Calculated properties

* dimer-reconstructed Si(100)-(2×1) surface with each dimer atom capped by one Cl, etch step (*Si)GeCl3 + Cl(g) → *Si• + GeCl4(g) (Cl• breaking the last Ge-Si back bond, from the Ge side; once the site has reacted with 2 Cl2; Ge in place of the reacting Si atom), 1.18 nm² cell: HSE06-D3(BJ)//r2SCAN+rVV10 with a ωB97M-V cluster correction (remark: not checked against measurements; includes the strain of a crowded layer; without the halogen atom's spin-orbit coupling) adsorption energy before reaction (negative if bound) -0.22 eV
* Br-terminated Ge(111) (one Br per surface Ge atom), etch step (*Ge)3GeBr + HBr(g) → (*Ge)2GeBr2 + *GeH (HBr breaking the Ge-Ge back bond), 1.25 nm² cell: HSE06-D3(BJ)//r2SCAN+rVV10 (remark: not checked against measurements) adsorption energy before reaction (negative if bound) -0.22 eV, reaction energy (from the separated reactants to the product) 1.84 eV
* H-covered pseudomorphic Si0.5Ge0.5(001)-2×1 with the in-plane lattice of Si, film strain −2.0%, reaction Si3H8(g) + H* → SiH3* + Si2H6(g) (exchange with a surface group; the molecule's Si atom gives one of its own H atoms to the leaving group, and takes the surface's) at a surface Si atom, 2.36 nm² cell: ωB97M-V//r2SCAN+rVV10 (remark: not checked against measurements; one random arrangement of the alloy) adsorption energy before reaction (negative if bound) -0.62 eV, reaction energy (from the separated reactants to the separated products) -0.27 eV, reaction energy (from the separated reactants to the adsorbed products, before desorption) -0.55 eV, desorption energy of the gaseous product 0.28 eV
* amorphous HfO2 (6.7 F nm⁻²), ligand transfer F* + NbCl5 → Cl* + NbFCl4, which hands Cl to a top Hf atom (originally bonded to 5 F and 1 O), 1.19 nm² cell: RPBE//r2SCAN+rVV10 (remark: not checked against measurements; one patch of a glass that a learned potential made; the surface is metastable, as it has a lower form) adsorption energy before reaction (negative if bound) 0.72 eV, reaction energy (from the separated reactants to the adsorbed products, before desorption) 0.86 eV
* amorphous SiO2 with an OH coverage of 4.1 nm⁻², etch step (*O)3Si(OH) + HCl(g) → (*O)3SiCl + H2O(g) (HCl replacing OH), at a site where one Si atom starts bonded to O at 1.59, O at 1.61, O at 1.64, O at 1.65 Å, 1.45 nm² cell: rev-vdW-DF2//r2SCAN+rVV10 (remark: not checked against measurements; one patch of a glass that a learned potential made; one site of one small amorphous model; the surface is metastable, as it has a lower form) adsorption energy before reaction (negative if bound) -0.47 eV, reaction energy (from the separated reactants to the separated products) 0.51 eV, reaction energy (from the separated reactants to the separated products, at the best site found) 0.48 eV, reaction energy (from the separated reactants to the adsorbed products, before desorption) 0.31 eV, desorption energy of the gaseous product 0.20 eV
* β-Si3N4(0001), surface coverage 6.0 NH2 nm⁻² and 6.0 NH nm⁻², reaction N-H* + SiMe2(NMe2)2 → N-SiMe2(NMe2)* + HNMe2 (first ligand exchange), 1.50 nm² cell: ωB97M-V//r2SCAN+rVV10 (remark: not checked against measurements) adsorption energy before reaction (negative if bound) -0.64 eV, reaction energy (from the separated reactants to the separated products) -0.44 eV, reaction energy (from the separated reactants to the separated products, at the best site found) -0.51 eV, reaction energy (from the separated reactants to the adsorbed products, before desorption) -0.79 eV, desorption energy of the gaseous product 0.35 eV
* AlN(10-10) passivated with one NH2 group per top-layer Al and one H atom per top-layer N, reaction N-AlMe(OiPr)* + N → N-Al(OiPr)(CH2)* + NH (hydrogen abstraction by a radical; following N-H* + AlMe2(OiPr) → N-AlMe(OiPr)* + CH4; the grafted Al is bonded to one N and one NH2 of the surface), 0.93 nm² cell: r2SCAN+rVV10 (remark: not checked against measurements; no other adsorption site was searched) adsorption energy before reaction (negative if bound) -0.19 eV
* 4H-SiC(0001), with one OH on each top Si atom, reaction O-H* + Hf(NMe2)4 → O-Hf(NMe2)3* + HNMe2 (first ligand exchange), 0.98 nm² cell: RPBE//r2SCAN+rVV10 (remark: not checked against measurements; on the hexagonally stacked one of this polytype's two terraces) adsorption energy before reaction (negative if bound) 1.42 eV, reaction energy (from the separated reactants to the separated products, at the best site found) 0.01 eV